DFT results

crystal & space group & system & theory & computed energy gap [eV] \\
\hline
TiRuSi & Pnma, no. 62 & (010) face, 3.9 Å thick layer & HSE06 & 0.00 \\
LaNi₃Zn₂ & - & (110) film, with a thickness of about 12 Å, orientation given in the ordered crystal's own axes & r²SCAN & 0.00 \\
CoAgCu & C2/m, no. 12 & (001) face, 13.5 Å thick layer & HSE06 & 0.00 \\
Y₅Ag & P4/mmm, no. 123 & - & HSEsol & 0.00 \\
LaTi2Ga4 & I4/mmm & - & HSE06 & 0.00 \\
MgZn3SSe3 & P3m1 & (11-20) surface, 4.0 Å film & r²SCAN & 3.44 \\
ZrMoGe & Pnma, no. 62 & (001) face, 8.3 Å thick layer & r2SCAN+SOC & 0.00 \\
CaPt2Ga2 & - & (100) film, about 8 Å thick (on the ordered crystal's own axes), with Ba for the outermost Ca & r²SCAN & 0.00 \\
Cr₂NiB₂ & Immm, no. 71 & (010) face, 10.8 Å thick layer & HSE06 & 0.00 \\
ZrSn3S7Se & Pm & - & HSE06+D3 & 1.16 \\
CuZn₃Ga & Cmcm, no. 63 & (010) face, 23.0 Å thick layer & HSE06 & 0.00 \\
Mg₂Cd₂Hg₄Te₃Se₅ & I4mm, no. 107 & - & HSE06 & 0.00 \\